DFT results

TiHfPd₆ intermetallic (space group P4/mmm); SevenNet-0 (machine-learned potential); atomic volume: 15.7 Å3/atom
Rb₄Al₂InGa₃ intermetallic (space group Cm); HSE06; theoretical band gap: 0.50 eV
Cl2 Fr4 O1, (100) slab, thickness ≈ 14 Å, indices referred to the ordered cell; r2SCAN; VBM depth below vacuum: 2.06 eV
MgLaPt₂Al₂ intermetallic (space group P3̄m1), (112̄0) surface plane, film thickness 8.8 Å; r2SCAN; mean NN distance: 2.635 Å; slab thickness d between the centres of the outermost atoms: 6.745 Å; separation of the closest pair of atoms: 2.416 Å